Compound  Space group  Method  Density [g/cm³]  Energy above competing phases [meV/atom]  Cohesive energy [eV/atom]
hexagonal InGaO<sub>3</sub>  P6<sub>3</sub>/mmc  r2SCAN  6.71  -2  4.72
MgNb<sub>2</sub>O<sub>4</sub>  Pnnm  r2SCAN  5.83  -10  6.46